| Formula | Space group | Functional | Remark | Excess enthalpy over a mechanical mixture of Cmmm PdAg₅ and Cmmm PtAg₅ [meV/atom] |
|---|---|---|---|---|
| PdPtAg₁₀ | C2/m | WC | doubtful: it includes the strain energy of another functional's geometry | -1.865 |